DFT results

rev-vdW-DF2 run on otherwise clean Si(001)-2×1, band of the Ge-Cl stretch of Cl bonded to Ge (one mode per cell) at the reacting site before the step Cl* + H* → HCl(g) (at the two atoms of one dimer (Ge-Cl and Ge-H)), 2.4 nm² cell (remark: not checked against measurements) finished: infrared band strength per cell for out-of-plane polarisation = 15 km/mol